Simulation summary

Calculations on a neutral Zn-site vacancy (site 2 of 3) in tetragonal Sr2Au3Zn4Sn in #115 (relative to the pure elements, supercell of 30 atoms) with GGA-PBEsol yield an E_form of 0.92 eV.
With HSE, we obtain for a neutral Sb-site vacancy (8-fold site) in tetragonal SrZnSb2 in #129 (relative to the pure elements, supercell of 32 atoms) (remark: doubtful: it includes the strain energy of another functional's geometry) an E_form of 1.25 eV.
Calculations on a neutral Zr-site vacancy (site 2 of 2) in trigonal Zr2TiNb3N6 in #156 (relative to the pure elements, supercell of 48 atoms) with SevenNet-0 (machine-learned potential) yield an E_form of 2.88 eV.
With GGA-PBEsol, we obtain for a neutral Te-on-Pb antisite in rhombohedral PbCdSeTe in #160 (relative to the pure elements, supercell of 28 atoms) (remark: doubtful) an E_form of 2.36 eV.
Calculations on a neutral La-site vacancy in tetragonal LaRu2GeSi in #107 (relative to the pure elements, supercell of 25 atoms) with HSE (remark: doubtful: it includes the strain energy of another functional's geometry) yield an E_form of 5.41 eV.
Calculations on a neutral H interstitial in monoclinic Ag5Al3 in #8 (silver-rich, 32 atoms/cell) with HSE (remark: doubtful: it includes the strain energy of another functional's geometry) yield an E_form of 0.97 eV.
Calculations on a neutral Ni interstitial in Ni3Cu3S8 in R-3m (28-atom cell, from the pure elements) with r²SCAN yield an E_form of -0.02 eV.
Calculations on a neutral S-on-Te antisite (site 1 of 6) in rhombohedral Mg2Zn5STe6 in #160 (relative to the pure elements, supercell of 42 atoms) with GGA-PBEsol yield an E_form of -1.20 eV.
With r2SCAN+D3(BJ)-ATM, we obtain for a neutral Ca-site vacancy in monoclinic CaLa2Se4 in #10 (relative to the pure elements, supercell of 28 atoms) (remark: doubtful: it includes the strain energy of another functional's geometry) an E_form of 6.77 eV.
With r²SCAN, we obtain for a neutral Te-site vacancy (site 3 of 3) in orthorhombic ordered PbSe0.375Te0.625 in #25 (relative to the pure elements, supercell of 32 atoms) an E_form of 2.43 eV.
With HSE, we obtain for a neutral Au interstitial in CaNi4Au8 in C2/m (26-atom cell, from the pure elements) (remark: doubtful: it includes the strain energy of another functional's geometry) an E_form of 2.26 eV.
With vdW-DF2, we obtain for a neutral Ca vacancy in Sr2CaSnTe4 in P2/m (32-atom cell, from the pure elements) an E_form of 5.21 eV.
With HSE, we obtain for a neutral Zr vacancy (13-fold site) in Zr6IrSb2 in P31m (27-atom cell, from the pure elements) (remark: doubtful: it includes the strain energy of another functional's geometry) an E_form of 3.12 eV.
With GGA-PBEsol, we obtain for a neutral Zn interstitial in Ca6ZnAl in C2/m (32-atom cell, from the pure elements) an E_form of 0.19 eV.
With HSE, we obtain for a neutral Cu-site vacancy in cubic ScCu6O8 in #225 (relative to the pure elements, supercell of 30 atoms) (remark: doubtful: it includes the strain energy of another functional's geometry) an E_form of 1.80 eV.
Calculations on a neutral Yb-on-Zn antisite (site 1 of 3) in tetragonal YbZn11 in #141 (ytterbium-rich, 24 atoms/cell) with SevenNet-l3i5 (machine-learned potential) yield an E_form of -0.60 eV.
With GGA-PBEsol, we obtain for a neutral Pd-site vacancy in tetragonal Rh2PdSn in #139 (relative to the pure elements, supercell of 32 atoms) an E_form of 1.15 eV.
With r²SCAN, we obtain for a neutral Bi-site vacancy in rhombohedral PtAuBi2 in #166 (relative to the pure elements, supercell of 28 atoms) an E_form of 1.36 eV.
With r2SCAN+D3(BJ), we obtain for the neutral Bi self-interstitial in rhombohedral Mg2RhBiO6 in #146 (relative to the pure elements, supercell of 40 atoms) an E_form of 2.10 eV.
With LDA, we obtain for a neutral Cl vacancy (site 2 of 2) in KNa2LaCl6 in R3 (30-atom cell, from the pure elements) (remark: doubtful: it includes the strain energy of another functional's geometry) an E_form of 4.78 eV.
With r²SCAN, we obtain for a neutral Sb-on-N antisite in trigonal Ga4NP2Sb in #156 (relative to the pure elements, supercell of 32 atoms) (remark: doubtful) an E_form of -0.98 eV.
With HSE06+D3(BJ), we obtain for a neutral S-site vacancy (4-fold site) in orthorhombic CaSn2S5 in #59 (relative to the pure elements, supercell of 32 atoms) (remark: doubtful: it includes the strain energy of another functional's geometry) an E_form of 2.33 eV.
Calculations on a neutral C interstitial in cubic Ga3Se4 in #215 (selenium-rich, 28 atoms/cell) with WC (remark: doubtful: it includes the strain energy of another functional's geometry) yield an E_form of 2.23 eV.
With r²SCAN, we obtain for the neutral As self-interstitial in orthorhombic Ga3Al3As2Sb4 in #25 (relative to the pure elements, supercell of 24 atoms) (remark: doubtful) an E_form of 2.45 eV.